Calculated properties

r²SCAN gives anti-CdCl2-type diyttrium carbide a DOS within ~0.2 eV of EF of 0.760 states/eV per atom, an average electron speed at the Fermi level of 2.259 10⁵ m/s, a VRH shear modulus G of 31.14 GPa, a Young's modulus E in the Hill approximation of 80.81 GPa, an elastic stiffness coefficient c11 of 152.3 GPa and an elastic stiffness coefficient c12 of 49.01 GPa.
r²SCAN predicts that LaPt4Al3 [R-3m] (ε_biax = +1.5% in the (11-20) plane) has a DOS within ~0.2 eV of EF of 0.250 states/eV per atom, an E_strain of 5.192 meV atom⁻¹ and a ⟨σ∥⟩ (tension positive) of 3.088 GPa.
HSE gives ZrIr2In [Fm-3m] a DOS within ~0.2 eV of EF of 0.683 states/eV per atom.
r²SCAN+SOC predicts that Cu2AuSn2 [P3m1] has a DOS within ~0.2 eV of EF of 0.367 states/eV per atom.
OFR2 gives BaHfP2 [R-3m] a DOS within ~0.2 eV of EF of 0.156 states/eV per atom and an average electron speed at the Fermi level of 5.202 10⁵ m/s.
r²SCAN+SOC gives SrLaCuIn [F-43m] a DOS within ~0.2 eV of EF of 0.715 states/eV per atom and an average electron speed at the Fermi level of 4.170 10⁵ m/s.
r²SCAN predicts that LaNiRuGe2 [I-4m2] has a DOS within ~0.2 eV of EF of 0.523 states/eV per atom, a direction-averaged Drude plasma frequency of 3.953 eV, a basal-plane Drude plasma energy ħω_p of 3.204 eV, an unscreened plasma frequency along c of 5.133 eV, an orientationally averaged ρλ figure of merit of 15.87 10⁻¹⁶ Ω m² and a resistivity–mean free path product in the basal plane of 22.23 10⁻¹⁶ Ω m².
GGA-PBEsol predicts that Ti3In [Pmmn] has a DOS within ~0.2 eV of EF of 0.910 states/eV per atom and a total energy with respect to the Pm-3m structure of -2.34 meV atom⁻¹.
mBEEF predicts that Ta2TiNi [P4mm] (at the lattice parameters of Zr2TiNi) has a DOS within ~0.2 eV of EF of 0.796 states/eV per atom and an average electron speed at the Fermi level of 3.136 10⁵ m/s.
rMS-RPBEl gives L21 Fe2MnGa (remark: not the ground state) a DOS within ~0.2 eV of EF of 1.391 states/eV per atom, an average electron speed at the Fermi level of 1.717 10⁵ m/s, a DOS spin polarization near EF of -26.89 % and a max. atomic spin moment ms of 2.109 μB.
HISS+SOC gives Mo2RhNi [I4/mmm] a DOS within ~0.2 eV of EF of 0.478 states/eV per atom and an average electron speed at the Fermi level of 5.601 10⁵ m/s.
rSCAN predicts that TaSe2 [R-3m] (-1.5% uniaxial strain along [11-20]) has a DOS within ~0.2 eV of EF of 0.515 states/eV per atom and an average electron speed at the Fermi level of 5.201 10⁵ m/s.
HSE gives NbMoGe2 [Imm2] a DOS within ~0.2 eV of EF of 0.444 states/eV per atom and an average electron speed at the Fermi level of 3.806 10⁵ m/s.
WC predicts that Ge2N2O [I4/mmm] has a DOS within ~0.2 eV of EF of 0.148 states/eV per atom.
HISS gives ZrCoZn [Cmcm] a DOS within ~0.2 eV of EF of 0.382 states/eV per atom, a VRH shear modulus G of 70.71 GPa, a Young's modulus E in the Hill approximation of 184.6 GPa, a Poisson's ratio from the Hill-averaged bulk and shear moduli of 0.305, a longitudinal sound speed in the polycrystalline material of 5.633 km/s and a polycrystalline shear wave velocity of 2.984 km/s.
GGA-PBEsol gives La3YBi4 [Cmmm] (+6.75% shear strain between [100] and [001]) a DOS within ~0.2 eV of EF of 0.154 states/eV per atom, an E_strain of 29.67 meV atom⁻¹ and a σ_shear of 4.173 GPa.